Computed values

crystal, space group, functional, theoretical direct band gap [eV]
In2SSe, "P2_1/m, monoclinic", PBEsol+D3, 1.082